Q: What does BEEF-vdW on rescaled rev-vdW-DF2 geometries give for a layer of H adatoms on Ni/Si-terminated NiSi(010) (b < a < c, 10.4×10¹⁴ H atoms/cm²) (remark: the same calculation in rev-vdW-DF2 missed its lab check on pure metals)?
A: The mean adsorption energy per H atom relative to gaseous ½ H2, negative if exothermic is -0.25 eV.

Q: What does RPBE on rescaled rev-vdW-DF2 geometries give for the H/Mo(111) adlayer (15.5 H atoms per nm²) (remark: the same calculation in rev-vdW-DF2 missed its lab check on pure metals)?
A: The mean adsorption energy per H atom relative to gaseous ½ H2, negative if exothermic is -0.36 eV.